At the DFT (LDA) level, a (11-20)-oriented ZrCaP2 surface in R3m, #160 (9.4 Å thick) shows a D(E) averaged from about 0.2 eV below to about 0.2 eV above E_F of 0.253 states/eV per atom.